DFT results

| Compound | Symmetry | Case | Method | Remark | Calculated smallest direct gap [eV] |
|---|---|---|---|---|---|
| HgCdTe2 | P3m1 | (11-20) face, thickness t = 4.6 Å | r²SCAN | - | 2.216 |
| NbIr2BiS8 | Pmn21 | 2D sheet, 1L | LDA | doubtful: the gap is so narrow that the bands may be crossed or inverted | 0.184 |